Calculated properties

beta-Si3N4 [P63/m, no. 176], (Al_Si–Hf_Si) defect complex, charge state 0, total spin 1/2, point group approx. Cs by HSE06 → sum of Al atomic spin populations 0.00 electrons, sum of Hf atomic spin populations -0.01 electrons, sum of N atomic spin populations 1.01 electrons, sum of Si atomic spin populations 0.00 electrons
alpha-SnO [P4/nmm], vacancy of O next to interstitial H, charge +1, Cs but nearly D2d symmetry, local vibrational mode: the 2nd highest of 3 by r2SCAN (remark: the H fills the vacancy; less sure, as it changed much in a smaller cell) → harmonic frequency shift on replacing the defect's hydrogen with deuterium -226.8 cm⁻¹, ν(H)/ν(D) (harmonic, H → D at the defect) 1.361
O dangling bond (backed by one Si) with added F near the interface of SiO2 on the polar faces of 4H-SiC, 3.3 Å into the amorphous SiO2 from interface 1, the Si face (0001) of 4H-SiC against SiO2 by HSE06 (remark: one site in one model; the passivant doesn't stay bonded at the defect; the defect moves or rebonds away from this site; its depth differs with its charge; this method missed its lab check) → C-13 Fermi contact hyperfine constant A_iso of the most spin-polarized atom, charge state -1 90.3 MHz
pristine MgO(100), ordered monolayer of the thiol C8H18S (R-SH → RS* + H*, R = octyl, H* on a surface anion), 3.25 × 10¹⁴ molecules/cm², 2 per cell by rev-vdW-DF2 (remark: this kind of calculation missed its lab check; such tilts were far too large; protons moved, so the layer isn't quite the equation's product) → average angle between the molecular tails and the surface normal 55 °
clean NiSi(010) (Pnma setting, b the shortest axis), Hf atom (in HfI2; bonded to 2 I, and to 3 Si and 3 Ni of the surface) of reacted HfI4 (split into HfI2 (on Ni and Si), I (on Ni) and I (on Si)), at a coverage of 0.89/nm² by PBEsol ΔSCF on r²SCAN+rVV10 geometries (remark: its lab check passed, but had no case like this; the thin slab distorts; the surface is metastable, as it has a lower form; its calibration, in a metal, may not carry over; other products may be lower; less sure for a transition metal in a compound) → binding energy of the Hf 4f7/2 photoemission line (zero at the Fermi level, calibrated using one measured line) 14.83 eV
single Ta adatom on 3% biaxially tensile-strained W(110) by RPBE (remark: the same calculation in r2SCAN+rVV10 missed its lab check on metal adatoms) → adsorption energy referenced to the isolated gas-phase atom (negative if bound) -6.920 eV
baddeleyite-type HfO2, (Sc_Hf–V_O) defect complex, O site type: 4 × Hf at mean 2.20 Å, spin polarization 0 μB at q = -1 and 1 μB at q = -2 by HSE06 (remark: the pair isn't bound at some charges; from an extrapolated curve; such values missed their lab check) → structural relaxation energy of the q = -2 state from the atomic positions of the q = -1 state 0.66 eV, SHR in charge state -2, from the geometry of charge state -1 17
the aqueous cleavage of the Si-Si bond of Si(SiH3)3-SiH3 (a cluster model of silicon) by water (helped by H3PO4), 3 further explicit waters, etchant at 1 mol/L, an alternative to the lowest path found, direct path with no adduct by r²SCAN-D4/SMD//B3LYP-D4 (remark: this method missed its lab check) → ΔG‡ at 25 °C (maximum rise in G from the reactants or any prior minimum) 176.6 kJ/mol
short-circuited Zr(0001)/wurtzite Zn0.67Mg0.33O(0001)/Zr(0001) capacitor, film thickness 8 cation layers, ordered zigzag chains of the minor cation, hcp Zr constrained to the film's in-plane lattice, one domain by r²SCAN+rVV10 (remark: this method missed its lab check; an interface reacted; carriers spilled into the film in r2SCAN+rVV10, so barriers and fields reflect a pinned band edge, not the interface; includes any change in the interface's bonding) → ΔΦB for electrons (P away from electrode − P toward electrode) -0.95 eV, effective interfacial screening length -0.048 Å
clean Si(001)-2×1, band of the antisymmetric deformation of GeH3 bonded to Ge (2 modes per cell) at the reacting site after the step GeH4(g) → GeH3* + H* (at neighbouring atoms of two dimers in one row (bare Si and bare Ge)), 2.4 nm² cell by r²SCAN+rVV10 (remark: not checked against measurements; the product may have lower forms) → surface-normal component of the infrared intensity per cell 0.9 km/mol
borosilicate glass with a 4:15 molar ratio of boron to silicon (model composition Si30B8O72), reaction B-O + HCl → B-Cl + H-O of one molecule with one B-O bond, for cleavage of an individual 1.36 Å B–O bond chosen for a low-lying transition state, target B bearing 3 O, departing O shared by 1 B and 1 Si, bridging angle 138° by PBE0-D3(BJ) on r²SCAN+rVV10 geometries (remark: not checked against measurements; the glass is a bond-switching model) → encounter complex energy relative to the infinitely separated molecule and glass -0.42 eV
one Zr atom on free-standing monolayer 1H-WS2 with two neighbouring empty S columns by RPBE on r²SCAN+rVV10 geometries (remark: the same calculation in r2SCAN+rVV10 missed its lab check) → saddle-point energy for passing through, measured from the free-atom limit -1.96 eV, energy at the through-sheet saddle point with respect to an adatom on the defect-free sheet -0.21 eV
bare zinc-blende ZnS(110), etch step SF4(g) → F (on 1 Zn) + SF3 (on 1 S and 1 Zn) (SF4 breaking its S-F bond), 1.22 nm² cell by ωB97M-V//r²SCAN+rVV10 (remark: not checked against measurements) → barrier height measured from the adsorbed state 1.58 eV, transition state energy with respect to the separated reactants 0.98 eV, transition-state energy relative to the final state, ETS − EFS 0.97 eV, effective barrier, defined as the largest rise from any state to a later state 1.58 eV
distorted, bare (100) slab of cubic TaN, surface Ta atom (bonded to 5 N, and to Ru of the adsorbate; level with the adsorbate-free surface's top heavy atom) beside intact adsorbed Ru(EtCp)2, at a coverage of 0.65/nm² by RPBE ΔSCF on r²SCAN+rVV10 geometries (remark: its lab check passed, but had no case like this; the thin slab distorts; the surface is metastable, as it has a lower form; a lower magnetic state wasn't used; partly dissociated, with a bond stretched by over 18%; the slab is probably too thin, so it may be 0.4 eV off; its calibration, in a metal, may not carry over; a bond of the surface opens) → binding energy of the Ta 4f7/2 photoemission line (zero at the Fermi level, calibrated using one measured line) 23.75 eV
amorphous SiO2 with 4.1 OH per nm², band of the symmetric Si-O stretch of O bonded to C and Si (mixed with the Si-C stretch of CH2 bonded to C and Si; one mode per cell) at the reacting site after the step O-H* + Si(nPr)(OMe)3 → O-Si(nPr)(OMe)2* + MeOH, 1.5 nm² cell by r²SCAN+rVV10 (remark: not checked against measurements; one small patch, and a learned potential made the glass; the product may have lower forms) → surface-normal component of the infrared intensity per cell 56 km/mol
As vacancy near the heterointerface of In0.5Ga0.5P grown pseudomorphically on GaAs(001), d = 4.9 Å from interface 1 into GaAs, NN: 4 Ga by r2SCAN (remark: one site in one model; shallow levels aren't counted; the defect moves or rebonds away from this site) → equilibrium charge state with EF = E_VBM of GaAs 1 e, stable charge state for the Fermi level at the GaAs conduction band minimum -3 e